Calculated properties

Task: estimate the r²SCAN+rVV10 result for KMg3Ti2Sb3O15 (space group P-3).
Answer: calculated energy band gap 3.6 eV

Q: What does r²SCAN+rVV10 give for Rb2CdZnH2Te2 (space group Pmc21)?
A: The calculated density is 4.50 g cm⁻³, the decomposition energy ΔE_d (compound minus competing phases) is 35 meV/atom and the atomisation energy per atom is 2.41 eV atom⁻¹.